Simulation summary

rev-vdW-DF2 predicts that the band of the rock of CH3 bonded to Si (the highest in wavenumber of 3 such; 3 modes per cell) at the reacting site after the step O-H* + SiMe3(NMe2) → O-SiMe3* + HNMe2 on hydroxylated (-111) surface of monoclinic ZrO2 with 4.5 bridging OH groups per nm² (cell covering 1.3 square nanometres) (remark: such values missed their lab check in r2SCAN+rVV10; the product may have lower forms) has an ω_harm (intensity-weighted mean) of 837 1/cm.